DFT results

1. tetragonal Ru2NbTi (P4/mmm), Ta-on-Nb substitution, 1 in 8: optB88-vdW (remark: doubtful: the cells may differ in a second way, such as a distortion that only some of them made, so their differences needn't come from the stated change) DOS near E_F (about ±0.4 eV) 0.793 states/eV per atom
2. hexagonal Al3PdHf2 (P6_3/mmc): hybrid DFT (HSE06) DOS near E_F (about ±0.4 eV) 0.604 states/eV per atom
3. tetragonal NbZr3HfN5 (I4mm): DFT (r2SCAN) (remark: doubtful) DOS near E_F (about ±0.4 eV) 0.343 states/eV per atom
4. D0c AlPt3, Ge-on-Pt substitution (site 1 of 2), 16.7% Ge: hybrid DFT (HSE06) DOS near E_F (about ±0.4 eV) 0.326 states/eV per atom
5. trigonal MoNb2Se2Te4 (P3m1), P-on-Se substitution (site 2 of 2), 25% P: optB88-vdW DOS near E_F (about ±0.4 eV) 0.611 states/eV per atom
6. trigonal Cr2Hf4CN5 (P-3m1), neutral C self-interstitial, 48-atom cell: r²SCAN-L (remark: doubtful) DOS near E_F (about ±0.4 eV) 0.271 states/eV per atom, near-E_F spin polarization -28.94 %, net spin magnetic moment per cell 13.9 μ_B, largest local spin magnetic moment μ_spin 2.388 μ_B
7. Pd3Ag5 (Cmmm): DFT (r2SCAN) DOS near E_F (about ±0.4 eV) 0.349 states/eV per atom
8. NiBi2O6 (Pnnm), neutral O vacancy (site 2 of 2), 36-atom cell: DFT (r2SCAN) DOS near E_F (about ±0.4 eV) 0.183 states/eV per atom, near-E_F spin polarization -1.75 %, net spin magnetic moment per cell 0.639 μ_B, largest local spin magnetic moment μ_spin 0.746 μ_B
9. monoclinic TiHf5CN5 (Pm): DFT (PBEsol) DOS near E_F (about ±0.4 eV) 0.305 states/eV per atom
10. triclinic Sn3SbBi3 (P-1), neutral vacant Sn site (site 2 of 3), 28-atom cell: DFT (PBEsol) DOS near E_F (about ±0.4 eV) 0.552 states/eV per atom
11. monoclinic VNbC (C2/m), neutral vacant C site (next to 4 Nb and 2 V), 36-atom cell: DFT (r2SCAN) DOS near E_F (about ±0.4 eV) 0.613 states/eV per atom
12. tetragonal Al3CuNi4 (P4/mmm): DFT (PBEsol) DOS near E_F (about ±0.4 eV) 0.482 states/eV per atom
13. hexagonal ZnMg14Si (P-6m2), neutral vacant Mg site (next to 10 Mg, 1 Si and 1 Zn), 32-atom cell: vdW-DF2 DOS near E_F (about ±0.4 eV) 0.406 states/eV per atom
14. MgNi2In (P4/mmm), neutral Mg-on-Ni antisite, 32-atom cell: hybrid DFT (HSE06) DOS near E_F (about ±0.4 eV) 0.361 states/eV per atom
15. orthorhombic Co2Sc5Te (Fmmm), neutral Te antisite on the Co site, 32-atom cell: DFT (PBEsol) DOS near E_F (about ±0.4 eV) 0.961 states/eV per atom
16. diamond-cubic germanium (Fd-3m), substitutional W impurity, 1 in 54: DFT (PBEsol) (remark: doubtful: a missing or small moment may come from starting with too little spin, or none) DOS near E_F (about ±0.4 eV) 0.160 states/eV per atom
17. orthorhombic Fe5Sb2As2 (Imm2): DFT (r2SCAN) DOS near E_F (about ±0.4 eV) 0.577 states/eV per atom, near-E_F spin polarization -29.76 %, largest local spin magnetic moment μ_spin 2.884 μ_B, energy of mixing ΔE_mix (reference states: Fe5Sb4 and Fe5As4, both in space group Imm2) 53.52 meV per atom
18. CaIr2Al9 (P6/mmm), Cu substituting for Ir, 16.7% Cu: DFT (r2SCAN) DOS near E_F (about ±0.4 eV) 0.236 states/eV per atom
19. hexagonal AlAu2Y3Mg3 (P-62m), neutral Mg self-interstitial, 27-atom cell: DFT (PBEsol) DOS near E_F (about ±0.4 eV) 0.549 states/eV per atom
20. Ca3Ag4Al7 (P-1), neutral O interstitial, 28-atom cell: DFT (r2SCAN) DOS near E_F (about ±0.4 eV) 0.347 states/eV per atom
21. tetragonal VNb3Ta4 (P4/mmm), neutral vacant Nb site (14-fold site), 32-atom cell: hybrid DFT (HSE06) DOS near E_F (about ±0.4 eV) 1.122 states/eV per atom
22. TiMo2NbSe8 (Pmm2), Te substituting for Se (next to 1 Mo and 2 Ti), 1 in 16: rVV10 DOS near E_F (about ±0.4 eV) 0.662 states/eV per atom
23. trigonal Pt2Ge (P31m), Bi-on-Ge substitution (site 1 of 2), 1 in 18: DFT (PBEsol) DOS near E_F (about ±0.4 eV) 0.206 states/eV per atom
24. trigonal Ta3Ba2NaO9 (P-3m1), N-on-O substitution (4-fold site), 1 in 18: MS1 DOS near E_F (about ±0.4 eV) 0.176 states/eV per atom